Calculated properties

formula  space group  method  bulk modulus [GPa]
tetragonal Cu2MgO4  I41/amd  r2SCAN+U  84